First-principles data

Formula & Space group & Method & Barrier to splitting gaseous NH3 in r2SCAN [eV] & Barrier to splitting adsorbed NH3 in r2SCAN [eV] & Transition-state energy for splitting NH3 in r2SCAN [eV] & Adsorption energy of whole NH3 in r2SCAN [eV] & Energy of NH3's fragments side by side in r2SCAN [eV] \\
\hline
(10-11) LiLaBi surface & P6₃/mmc, #194 & r2SCAN & 0.00 & 0.60 & -0.21 & -0.81 & -2.67 \\